DFT results

Ge4NdNi6 (P-6m2, #187), temperature: 1600 by PET-OMat → maximum minus minimum axial CTE (300–1600 K, uMLIP MD) 9.7 10⁻⁶/K
HfMo2Nb6 (C2/m, #12), temperature: 1600 by PET-MAD → maximum minus minimum axial CTE (300–1600 K, uMLIP MD) 4.6 10⁻⁶/K
FeB-type SiTi (Pnma, #62), temperature: 1600 by PET-MAD → maximum minus minimum axial CTE (300–1600 K, uMLIP MD) 5.7 10⁻⁶/K
CGaTa3 (Cmcm, #63), temperature: 1600 by PET-MAD → maximum minus minimum axial CTE (300–1600 K, uMLIP MD) 8.6 10⁻⁶/K
NiPt3Si4 (P21/m), temperature: 1600 by PET-MAD → maximum minus minimum axial CTE (300–1600 K, uMLIP MD) 12.8 10⁻⁶/K
Ti5VC5 (C2/m), temperature: 1600 by PET-MAD → maximum minus minimum axial CTE (300–1600 K, uMLIP MD) 0.5 10⁻⁶/K
HfN2Ti (R-3m, #166), temperature: 1600 by PET-MAD → maximum minus minimum axial CTE (300–1600 K, uMLIP MD) 1.4 10⁻⁶/K